Calculated properties

PET-OMat-S (machine-learned potential) gives CdHgZn₂Te₄ (cadmium mercury zinc telluride) [Amm2, orthorhombic] a ΔH_f of -0.38 eV atom⁻¹.